First-principles data

We ran HSE06 on r2SCAN geometries on an O atom (bonded to 2 In and 1 Ga; 3.45 Å from the defect) at interstitial H (charge +1; as a hydroxyl; nearest metals Zn at 2.5 Å, Ga at 2.6 Å, In at 2.6 Å, In at 2.7 Å and In at 2.7 Å) in amorphous In-Ga-Zn oxide (In:Ga:Zn = 2:3:1) (remark: such values missed their lab check; a learned potential made the glass) and found that its ¹⁷O NMR quadrupolar coupling parameter C_Q is 5.49 MHz.
We ran ωB97X-D3(BJ) on gaseous MoH(OH)Br4 (remark: a species has a lower, rearranged form) and found that its permanent dipole moment is 0.10 D.
When an isolated [100] wire in vacuum, 1.02 nm in diameter, of orthorhombic titanium monosilicide (space group Pnma) (modeled as a periodic Ti18Si18 cell of 36 atoms) is calculated with r2SCAN (remark: magnetic here, unlike the bulk, perhaps spuriously; functionals differ widely on its moments), the N(EF) is 0.358 states/(eV atom).
When polar orthorhombic (Pca21) HfO2 with Ce on 12.5% of the cation sites ((111) film at +2% biaxial strain, one quasi-random Hf28Ce4O64 cell, uniform polarization reversal with oxygen crossing the cation planes, through Pbcm) is calculated with r2SCAN+rVV10, the saddle-point volume per cation site is 34.28 Å³ and the computed energy band gap (at the transition state) is 2.11 eV.
When an In atom (bonded to 7 O; to 6 O without the defect; 3.64 Å from the defect) at interstitial H (charge -1; as a hydroxyl; nearest metals In at 2.5 Å, In at 2.7 Å, In at 2.7 Å, In at 2.7 Å and In at 2.8 Å) in amorphous InGaO_x (In/Ga = 2/1) is calculated with r2SCAN (remark: not checked against measurements; a learned potential made the glass; metals trap two of the electrons, and in HSE06 such forms are almost never as stable as charge +1; includes a lasting rearrangement of the glass; without the cell's charged background, about 0.2 eV higher per unit of positive charge; with the core hole its sign may differ), the initial-state In 1s binding energy relative to the average for indium in the defect-free film is 0.18 eV and the In 1s binding energy shift without final-state effects, relative to the same atom in the absence of the defect is 0.22 eV.
When F on O's site next to F on O's site in Si2N2O (space group Cmc21) (in its lowest form at each charge) is calculated with HSE06 (remark: the pair may not be bound; not checked against measurements), the change in defect formation energy at -1.5% volumetric strain under hydrostatic deformation, charge state -2, Fermi level at the VBM is -96 meV, the change in defect formation energy at +1.5% volumetric strain under hydrostatic deformation, charge state -2, Fermi level at the VBM is 124 meV, the E_form(ε_biax = -2%) − E_form(ε_biax = 0), (001) plane, q = -2, EF = EV is -404 meV, the E_form(ε_biax = +2%) − E_form(ε_biax = 0), (001) plane, q = -2, EF = EV is 500 meV, the change in defect formation energy at -1% strain under uniaxial stress along [100], charge state -2, Fermi level at the VBM is -164 meV and the change in defect formation energy at +1% strain under uniaxial stress along [100], charge state -2, Fermi level at the VBM is 148 meV.
When the (V_{O}–La_{Zr}) defect complex in tetragonal zirconium(IV) silicate (space group I41/amd) (charge +2, spin 1/2, about C1 symmetry, nucleus: O with 1 Si at 1.65 Å and 2 Zr at 2.19 to 2.29 Å, 2.29 Å from the atom with the most spin) is calculated with HSE06 (remark: the defect's images may have set the spin's place), the ¹⁷O A-tensor eigenvalue of smallest magnitude is 0.93 MHz, the intermediate-magnitude principal value of the ¹⁷O hyperfine tensor is 2.32 MHz, the ¹⁷O principal hyperfine coupling constant (largest in magnitude) is -153 MHz and the core spin-polarisation contribution to A_iso(¹⁷O) is 43.5 MHz.
When the gas-phase silylation Cu(dmap)2 + SiHCl3 → Cu(SiCl3)(dmap) + Hdmap (Hdmap: 1-dimethylamino-2-propanol, dmap: 1-dimethylamino-2-propoxide) is calculated with PBE0-D3(BJ)//ωB97X-D3(BJ) (remark: not checked against measurements), the heat of reaction ΔH at 298 K is 63.4 kJ mol⁻¹.
When gaseous TeHPh (name: hydrido(phenyl)tellurium) is calculated with binary-encounter-Bethe (BEB) theory on Hartree-Fock orbitals with an ωB97M-V threshold (remark: this method missed its lab check), the peak electron-impact total ionization cross section (TICS) is 18.0 Å².
We ran HSE06 on r2SCAN geometries on a Zn atom (bonded to 5 O at 1.91 to 2.46 Å) in amorphous In-Ga-Zn oxide (In:Ga:Zn = 1:1:4) (defect-free, quenched sample 6) (remark: such values missed their lab check; a learned potential made the glass) and found that its ⁶⁷Zn quadrupolar coupling constant C_Q is 21.3 MHz.
We ran RPBE on r2SCAN geometries on the point defect Ir_{Si} in hexagonal dipalladium silicide (space group P-62m) (most stable of the symmetry-inequivalent sites) (remark: not checked against measurements) and found that its defect formation energy of dissolved Ir, chemical potentials fixed by bulk Ir and bulk Si is 2.77 eV.
When the transition state for C diffusion into the ferromagnetic Co(0001) surface (2.1 × 10¹⁴ C atoms/cm², between the preferred subsurface site in the top 2.15 Å and the preferred site 2.15–4.3 Å deep) is calculated with rev-vdW-DF2, the vertical position of C above the clean surface's outermost atoms is -1.79 Å, the C–Co NN distance is 1.72 Å, the Bader charge on C is -0.64 e and the Δm_tot of the slab is -3.1 μ_B.
We ran r2SCAN on an isolated 0.48 nm thick (110) slab of cubic AlSc (space group Pm-3m) (2-monolayer film, J ∥ [001], 300 K) (remark: not checked against measurements) and found that its ballistic Landauer conductance per unit width at μ − EF = -0.2 eV is 2.78 G₀/nm, its ballistic Landauer conductance per unit width at μ − EF = -0.1 eV is 3.21 G₀/nm, its ballistic Landauer conductance per unit width at μ − EF = +0.1 eV is 4.13 G₀/nm and its ballistic Landauer conductance per unit width at μ − EF = +0.2 eV is 3.89 G₀/nm.
When the cyclic adsorbate cyclo[CH2CH2CH2CH2CH2] on an Ir(100) slab is calculated with rev-vdW-DF2 (remark: this method missed its lab check on binding energies), the Gibbs free energy change on adsorption (harmonic) at 200 °C and 10 Pa is 0.44 eV, the Gibbs free energy change on adsorption (harmonic) at 300 °C and 10 Pa is 0.69 eV and the Gibbs free energy change on adsorption (harmonic) at 400 °C and 10 Pa is 0.93 eV.
We ran r2SCAN on the (F_{i}–B_{C}) defect complex in 4H-carborundum (4H polytype, charge +4, Cs symmetry, atom: the defect's F, with 2 Si as neighbours) and found that its ∠(Si–F–Si) is 141 °.
We ran PW6B95-D3(BJ)//ωB97X-D3(BJ) on the entrance-channel complex of the gas-phase Al(CH3)2Cl + GeH3 → Al(CH3)2 + GeH3Cl abstraction (total electron spin 1/2) (remark: not checked against measurements) and found that its enthalpy relative to the separated reactants at 298 K is -33.7 kJ mol⁻¹.
When the point defect Zr_{Al} in aluminium nitride (-1 charge state with 2 unpaired e⁻) is calculated with HSE06 (remark: from a small supercell, whose images affect the defect strongly), the distance between Zr and its 3 nearest N neighbours is 2.11 Å, the radial force constant kr between Zr and each of its 3 nearest N neighbours is 13.1 eV/Å², the Zr–N distance (4th nearest N atom) is 2.35 Å and the spring constant along the line from zirconium to the 4th closest nitrogen atom is 6.0 eV/Å².
We ran rev-vdW-DF2 on the band of the rock of CH3 bonded to N (the 2nd highest in wavenumber of 3 such; 3 modes per cell) at the reacting site after the step Mg-O-H* + Hf(NMe2)4 → Mg-O-Hf(NMe2)3* + HNMe2 (earlier: MgCp2 binds at O-H and loses Cp as CpH, then H2O replaces the grafted group's Cp with OH, releasing CpH) on SiO2(101) (α-cristobalite, 4.9 single silanols/nm²) (1.6 nm² surface cell) (remark: such values missed their lab check in r2SCAN+rVV10; the product may have lower forms) and found that its intensity-weighted band centre (harmonic) is 1120 cm⁻¹.
When a surface Ti atom (bonded to H and 5 N; 0.1 Å above the adsorbate-free surface's top heavy atom; one of 2 alike) beside the adsorbed product of the step H2 → H* + H* (H2 dissociates at a bond to H) on clean (100) surface of TiN (coverage 0.86 × 10¹⁴ cm⁻²) is calculated with PBEsol ΔSCF on r2SCAN+rVV10 geometries (remark: its lab check passed, but had no case like this; the product may have lower forms), the XPS chemical shift of Ti 2p3/2 from the substrate component is 0.12 eV.
When Si on Zr's site next to Y on Zr's site in monoclinic ZrO2 (space group P21/c) (charge -1, C1 symmetry, local vibrational mode: the highest of 3) is calculated with HSE06 at r2SCAN's lattice (remark: its lab check passed, but had no case like this), the harmonic vibrational wavenumber is 929 cm⁻¹.
When interstitial H in amorphous Sn-Zn oxide (Sn:Zn = 1:2) (154-atom sample no. 4) is calculated with HSE06 + transition-state theory with r2SCAN prefactors (remark: a learned potential made the glass; the activation energy is too high, to judge by measurements on In-Ga-Zn oxides), the log10 of the defect diffusion coefficient in cm²/s for charge state +1 at 100 °C is -15.8, the log10 of the defect diffusion coefficient in cm²/s for charge state +1 at 200 °C is -12.9, the log10 of the defect diffusion coefficient in cm²/s for charge state +1 at 300 °C is -11.0 and the log10 of the defect diffusion coefficient in cm²/s for charge state +1 at 400 °C is -9.7.
When rock salt GaN with Be on 12.5% of the cation sites and Si on 12.5% of the cation sites (stress-free, one quasi-random Ga36Be6Si6N48 cell) is calculated with r2SCAN (remark: not checked against measurements), the cell length a is 4.174 Å.
When an O atom (of a hydroxyl; neighbours In at 2.15 Å (which has 5 O), In at 2.17 Å (5 O), In at 2.52 Å (6 O); H at 0.989 Å; 0.99 Å from the defect) at an O vacancy holding two H (charge +2; as one H on metal and a hydroxyl; the missing O was bonded to 4 In; nearest metals In at 2.0 Å, In at 2.3 Å, In at 2.4 Å, In at 2.9 Å and In at 4.0 Å) in amorphous In2O3 is calculated with HSE06 ΔSCF on r2SCAN geometries (remark: a learned potential made the glass; without the cell's charged background, about 0.2 eV higher per unit of positive charge), the O 1s XPS binding energy shift vs. the mean over O atoms in the defect-free film is 1.48 eV.
We ran r2SCAN on the point defect Bi_{Te} in α-tellurium(IV) oxide (remark: this charge state isn't settled) and found that its nearest-neighbor Bi-O distance (charge state +3) is 2.18 Å and its displacement of Bi from the lattice site in charge state +3 is 0.60 Å.